First-principles data

| Crystal | Symmetry | Case | Functional | Remark | ΔE_sub [eV] |
|---|---|---|---|---|---|
| monoclinic FeAsO4 | P21/c | Ni substituting for Fe, 1 in 8 | r2SCAN meta-GGA | not the ground state | 2.47 |
| Al2 Ga2 P3 Sb1 | Pm | gallium-site boron (B_Ga) (next to 3 P and 1 Sb), site fraction 1/8 | DFT (PBEsol) | - | 1.18 |
| N8 Si3 Sn3 | C2 | silicon-site gallium (Ga_Si) (site 2 of 2), site fraction 1/6 | BEEF-vdW | doubtful: it includes the strain energy of another functional's geometry | 2.00 |
| barium palladium zinc germanide (Ba2PdZn4Ge3) | C222 | zinc-site gallium (Ga_Zn) (site 3 of 3), site fraction 1/12 | HSE06 hybrid DFT | doubtful: it includes the strain energy of another functional's geometry | -0.20 |
| Ca-Zn-In-Ga compound Ca2Zn3InGa4 | C222 | calcium-site hafnium (Hf_Ca), site fraction 1/6 | r2SCAN+SOC | doubtful: it includes the strain energy of another functional's geometry | 1.78 |
| lanthanum ruthenium silver carbide (La2RuAgC) | P4/mmm | silver-site magnesium (Mg_Ag), site fraction 1/6 | r2SCAN+SOC | - | 0.44 |
| fcc gold | - | substitutional rhodium impurity (Rh_Au), site fraction 1/27 | r2SCAN+SOC | doubtful | 0.23 |
| Nb-Ga-Al compound Nb2Ga3Al3 | P-4m2 | niobium-site tantalum (Ta_Nb), site fraction 1/8 | PET-MAD-S 1.6 (machine-learned potential) | - | 0.48 |
| D022 vanadium trialuminide | - | aluminum-site gallium (Ga_Al) (site 1 of 2), site fraction 1/27 | r2SCAN+SOC | - | 0.12 |
| magnesium orthovanadate | R-3m | vanadium-site titanium (Ti_V), site fraction 1/4 | DFT (PBEsol) | - | 0.94 |
| tantalum niobium copper silicide (TaNb4Cu4Si4) | I4/m | copper-site iron (Fe_Cu), site fraction 1/8 | SevenNet-l3i5 (machine-learned potential) | - | 0.30 |
| L12 VPt3 | - | platinum-site sodium (Na_Pt), site fraction 1/24 | PET-OMat-S (machine-learned potential) | - | 1.84 |
| 2H beta-gallium selenide | - | selenium-site boron (B_Se), site fraction 1/16 | r2SCAN+D3(BJ) | - | 4.36 |
| vanadium tungsten boride (VW2B2) | P4/mbm | vanadium-site tin (Sn_V), site fraction 1/6 | HSE06 hybrid DFT | - | 4.88 |
| Cr3Si-type trimolybdenum silicide | - | silicon-site titanium (Ti_Si), site fraction 1/8 | TM | doubtful: it includes the strain energy of another functional's geometry | 1.55 |
| Hg3 S4 Se2 Zn3 | Pmm2 | zinc-site lithium (Li_Zn) (site 3 of 3), site fraction 1/6 | DFT (PBEsol) | - | 0.02 |
| B2 Ca1 Ge1 O6 | R-3 | germanium-site indium (In_Ge), site fraction 1/4 | DFT (PBEsol) | - | 2.64 |
| SrVO3 | P21/m | Sb substituting for V, 1 in 6 | r2SCAN+D3(BJ) | doubtful: it includes the strain energy of another functional's geometry | 4.55 |
| Hf2ZrIrN | Cmcm | Pb substituting for Ir, 1 in 6 | HSE06 hybrid DFT | - | 2.98 |
| RuO2 | Pa-3 | N substituting for O, 1 in 32 | r2SCAN meta-GGA | - | 2.74 |
| Ca5 P2 Sb1 | Fmmm | phosphorus-site bismuth (Bi_P), site fraction 1/8 | SevenNet-l3i5 (machine-learned potential) | - | 1.36 |
| InGaZnO4 | R3m | Fe substituting for Ga, 1 in 7 | AM05 | doubtful: it includes the strain energy of another functional's geometry | 2.08 |
| scandium niobium silicide (Sc2NbSi2) | P4/mbm | scandium-site tungsten (W_Sc), site fraction 1/12 | r2SCAN meta-GGA | - | 1.01 |
| hafnium oxide (Hf4O) | Pm-3m | hafnium-site zirconium (Zr_Hf) (14-fold site), site fraction 1/32 | SevenNet-0 (machine-learned potential) | - | -0.16 |
| Sn2BiTaO6 | R3 | Sb substituting for Sn (site 2 of 2), 1 in 8 | DFT-LDA | doubtful: it includes the strain energy of another functional's geometry | 1.62 |
| Sr-Mg-Al compound SrMg6Al2 | P4/mmm | strontium-site calcium (Ca_Sr), site fraction 1/4 | DFT (PBEsol) | - | 0.23 |
| magnesium copper zinc phosphide (Mg3Cu2Zn2P4) | P-3m1 | zinc-site aluminum (Al_Zn), site fraction 1/8 | r2SCAN+SOC | doubtful: it includes the strain energy of another functional's geometry | 0.42 |
| Hg5 Mg1 Se1 Te5 | P1 | tellurium-site antimony (Sb_Te) (site 2 of 5), site fraction 1/15 | MACE-MPA-0+D3(BJ) (machine-learned potential) | - | 0.73 |
| Sc3SiC | Pm-3m | In substituting for Si, 1 in 7 | r2SCAN+rVV10 | doubtful: it includes the strain energy of another functional's geometry | -0.23 |
| TiNiCuZn | F-43m | Cd substituting for Cu, 1 in 8 | SevenNet-l3i5 (machine-learned potential) | - | 1.02 |
| Al2 Ga6 N5 P3 | Cm | phosphorus-site arsenic (As_P) (site 3 of 3), site fraction 1/6 | PET-MAD-S 1.6 (machine-learned potential) | - | 0.79 |
| bismuth oxytelluride | I4/mmm | tellurium-site antimony (Sb_Te), site fraction 1/5 | HSE06 hybrid DFT | doubtful: it includes the strain energy of another functional's geometry | 1.65 |